Simulation summary

[r2SCAN] nickel silicide (Ni5Si) (Cmmm, orthorhombic) (remark: doubtful): volume = 10.4 Å³ per atom